Calculated properties

gold contact on gallium antimonide (110) by DFT (r2SCAN) -> interface energy 0.422 J/m²